* H-covered GaP(001)-2×2, neutral Al atom on Ga's site, one H on each dimer, 1.18 nm² cell: rev-vdW-DF2//r²SCAN+rVV10 (remark: r2SCAN+rVV10 missed its lab check) segregation energy from the tenth atomic layer to the second atomic layer (negative if favourable) 0.05 eV, segregation energy from the tenth atomic layer to the fourth atomic layer (negative if favourable) 0.00 eV, segregation energy from the tenth atomic layer to the sixth atomic layer (negative if favourable) 0.00 eV, segregation energy from the tenth atomic layer to the eighth atomic layer (negative if favourable) 0.00 eV
* H-passivated InP(001) with a 2×2 reconstruction, neutral Ge atom on In's site, 1.39 nm² periodic cell with one H atom on every dimer: HSE06-D3(BJ)//r²SCAN+rVV10 (remark: r2SCAN+rVV10 missed its lab check) segregation energy from the tenth atomic layer to the second atomic layer (negative if favourable) -0.44 eV, segregation energy from the tenth atomic layer to the fourth atomic layer (negative if favourable) -0.22 eV, segregation energy from the tenth atomic layer to the sixth atomic layer (negative if favourable) -0.05 eV, segregation energy from the tenth atomic layer to the eighth atomic layer (negative if favourable) -0.02 eV